Simulation summary

| crystal | space group | case | method | length of lattice vector a [Å] | lattice constant b [Å] | c [Å] | avg. dopant–NN distance (6 neighbors) [Å] | ΔV/V (per-atom volumes) [%] |
|---|---|---|---|---|---|---|---|---|
| BaSrTi2O6 | Cm | Ti-site Fe (Fe_Ti) (site 1 of 2), 1 of 6 replaced | GGA-PBEsol | 5.530 | 5.529 | 7.832 | 1.904 | -2.240 |